First-principles data

| compound | symmetry | theory | result |
|---|---|---|---|
| Ge3 Si3 V10 | Fmm2, orthorhombic | r2SCAN | PDOS(E<sub>F</sub>) of vanadium 3d orbitals per eV per atom of V 0.56; PDOS(E<sub>F</sub>) of germanium 4s orbitals per eV per atom of Ge 0.006; PDOS(E<sub>F</sub>) of germanium 4p orbitals per eV per atom of Ge 0.047; PDOS(E<sub>F</sub>) of silicon 3p orbitals per eV per atom of Si 0.049 |
| Cr1 V2 W1 | F-43m, cubic | r2SCAN | number of electrons in occupied 3d states per V atom 3.9; centre of gravity of the occupied V 3d states with respect to the Fermi energy -1.51 eV; number of electrons in occupied 5d states per W atom 5.1; centre of gravity of the occupied W 5d states with respect to the Fermi energy -2.38 eV; number of electrons in occupied 3d states per Cr atom 5.2; centre of gravity of the occupied Cr 3d states with respect to the Fermi energy -1.70 eV |
| S12 Te1 Y6 | R-3, rhombohedral | r2SCAN | real permittivity ε′ at 633 nm 4.6; ε<sub>2</sub> at 633 nm 2.8 |
| H1 La1 O5 S1 | P2<sub>1</sub>/c, monoclinic | r2SCAN | number of electrons in occupied 3p states per S atom 1.2; occupied S 3p band centre relative to the VBM -6.02 eV; number of electrons in occupied 2p states per O atom 4.8; occupied O 2p band centre relative to the VBM -2.49 eV |